formula; system; functional; remark; isotropic ²⁷Al hyperfine coupling a [MHz]; axial ²⁷Al hyperfine coupling b (A∥ = a + 2b) [MHz]
wurtzite AlN; pair made of a Hf substitutional on Al and a Sc substitutional on Al (Hf_Al–Sc_Al), charge -1, spin 1, about Cs symmetry, nucleus: Al with 4 N at 1.88 to 1.90 Å, 5.39 Å from the atom with the most spin, mean of 2 alike; HSE06; the isotropic part lacks core polarization; 4.72; 0.32
corundum (Al₂O₃); Os substitutional on Al (Os_Al), charge -2, spin 1/2, about C1 symmetry, nucleus: Al with 6 O at 1.74 to 2.05 Å, 3.53 Å from the atom with the most spin; r²SCAN on HSE06 geometries; "this charge is never the stable one; the isotropic part lacks core polarization"; 9.08; 0.83